Simulation summary

* KLaAs (Imm2), at 6 GPa: r²SCAN a-axis length 4.357 Å, lattice constant b 4.646 Å, cell length c 16.34 Å, theoretical density 5.080 g/cm³, nearest-neighbor distance averaged over all atoms 3.032 Å
* Pd₁₂TiV₂Zr (I4/mmm, no. 139): PBEsol a-axis length 5.490 Å, cell length c 15.52 Å, theoretical density 10.78 g/cm³, nearest-neighbor distance averaged over all atoms 2.724 Å